With r2SCAN meta-GGA, we obtain for Si-O• near SiO2/Si(111) (model 2) (0.7 Å into the amorphous SiO2 from interface 2) (remark: one site in one model; shallow levels aren't counted) a stable charge state at the Si VBM of 0.00 e and a defect charge state with the Fermi level at the Si conduction band edge of -1 e.